{"formula": "hydrogen-passivated Ge(100)-2×1 surface with a single H on every dimer atom", "case": "Cl atom (in Cl2MoO2; bonded to Mo; one of 2 alike) of reacted MoO2Cl2 (inserted into a surface Ge-Ge bond), coverage 0.78 per nm²", "xc": "r2SCAN+rVV10", "remark": "other products may be lower", "length of the Cl–Mo bond [Å]": 2.35, "height h above the top non-H atom of the adsorbate-free slab [Å]": 2.8}
{"formula": "amorphous InGaZnO_x (In/Ga/Zn molar ratio 1/3/6)", "case": "Ga atom (bonded to 4 O at 1.82 to 1.89 Å) (the higher in coupling of 2 such), defect-free, quenched sample 7", "xc": "HSE06 on r2SCAN geometries", "remark": "such values missed their lab check; a learned potential made the glass", "⁷¹Ga QCC (C_Q) [MHz]": 17.8}
{"formula": "baddeleyite (ZrO2)", "case": "nickel replacing zirconium, charge +1, spin 1/2, about C1 symmetry, nucleus: Zr with 7 O at 2.04 to 2.42 Å, 2.42 Å from the atom with the most spin", "xc": "r2SCAN on HSE06 geometries", "remark": "not checked against measurements; a lower, rearranged state exists", "e²qQ/h (⁹¹Zr) [MHz]": -46.9}
{"formula": "β-Si3N4(10-10) with 4.5 NH2 and 4.5 NH per nm²", "case": "band of the rock of NH2 bonded to Si (the lower in wavenumber of 2 such; one mode per cell) at the reacting site after the step N-H* + Hf(NMe2)4 → N-Hf(NMe2)3* + HNMe2, 1.3 nm² cell", "xc": "PBEsol", "remark": "not checked against measurements; the product may have lower forms; rough, from few k-points", "in-plane infrared intensity Ix + Iy per cell [km/mol]": 200}
{"formula": "one H substituting for O in amorphous In-Ga-Sn oxide (In:Ga:Sn = 4:1:1)", "case": "mean over sites", "xc": "DD-PBE0", "remark": "a learned potential made the glass; not checked against measurements; in r2SCAN it would probably ionise first at some sites", "smallest single-jump barrier for metal-bonded H to form a hydroxyl group, charge state +1 [eV]": 1.07, "lowest saddle-point energy relative to the initial site for one H hop between metals, q = +1 [eV]": 1.85}
{"formula": "bulk LiF", "sg": "Fm-3m", "case": "etch reaction LiF(s) + Hacnac(g) → Li(acnac)(g) + HF(g) (acnac = 4-iminopent-2-en-2-olate)", "xc": "RPBE//r2SCAN+rVV10", "remark": "only r2SCAN+rVV10 has a lab check's verdict", "overall ΔE per removed atom [eV]": 2.07}
{"formula": "amorphous Ga2O3", "case": "Ga atom (neighbours O at 1.84, 1.84 and 1.86 Å; H at 1.56 Å; nearest metal Ga at 3.04 Å; 1.56 Å from the defect) at an O vacancy holding one H (charge 0; as H on metal; the missing O was bonded to 4 Ga; nearest metals Ga at 1.7 Å, Ga at 2.2 Å, Ga at 2.2 Å, Ga at 2.3 Å and Ga at 3.4 Å)", "xc": "HSE06 on r2SCAN geometries", "remark": "not checked against measurements; a learned potential made the glass; this method's Ga and In couplings were 30 to 70% too small in two measured radicals; the isotropic part lacks core polarization; this form is never the stable one in HSE06", "a_iso for ⁶⁹Ga [MHz]": 164, "smallest-magnitude principal component of the ⁶⁹Ga HFC tensor [MHz]": 155, "⁶⁹Ga HFC tensor principal value of intermediate magnitude [MHz]": 156, "largest-magnitude ⁶⁹Ga A-tensor principal component [MHz]": 179}
{"formula": "reaction Mo((CH3)3CN)2(N(CH3)2)2* → Mo(CH3C(CH2)(CH3)N)((CH3)3CN)(N(CH3)2)2* + H* on Mo(321) precovered with 3.0 N(CH3)2 per nm²", "case": "1.67 nm² cell", "xc": "optB88-vdW//rev-vdW-DF2", "remark": "the same calculation in rev-vdW-DF2 missed its lab check on clean surfaces' barriers; it binds differently on the clean surface", "change in transition-state energy from the clean surface, with both energies relative to the gas [eV]": 3.92}
{"formula": "rutile SnO2", "sg": "P42/mnm", "case": "Os on Sn's site, charge +3, spin 1/2, about D2h symmetry, nucleus: Sn with 6 O at 2.05 to 2.12 Å, 5.87 Å from the atom with the most spin, mean of 4 alike", "xc": "r2SCAN on HSE06 geometries", "site spin magnetisation (Voronoi-cell integration) [electrons]": 0.001}
{"formula": "a C vacancy near the interface of SiO2 on 4H-SiC(1-100)", "case": "3.8 Å into the 4H-SiC from interface 2, at a site bonded to 4 Si", "xc": "TASK", "remark": "one site in one model; the same calculation in HSE06 missed its lab check", "trap energy ET − EV for the +2/+1 transition, with EV of 4H-SiC [eV]": 1.14, "trap energy ET − EV for the +1/0 transition, with EV of 4H-SiC [eV]": 1.26, "trap energy ET − EV for the 0/-1 transition, with EV of 4H-SiC [eV]": 2.55, "trap energy ET − EV for the -1/-2 transition, with EV of 4H-SiC [eV]": 2.31}
{"formula": "gas-phase dissociative electron attachment e⁻ + BMe3(SMe2) → BMe2(SMe2)⁻ (as loosely held pieces) + CH3", "xc": "r2SCAN-D4//ωB97X-D3(BJ)", "remark": "not checked against measurements", "thermochemical onset at 0 K [eV]": 2.45}
{"formula": "HfC", "sg": "Fm-3m", "case": "Co migration by the vacancy mechanism, on Hf's site, paired with a vacancy of Hf", "xc": "r2SCAN", "cobalt Bader net charge in the minimum-energy state [e]": 0.75, "local magnetic moment on Co in the most stable configuration [μB]": 0, "ground-state relaxation volume [Å^3]": -5.0, "closest Co-C contact in the lowest-energy structure [Å]": 2.05}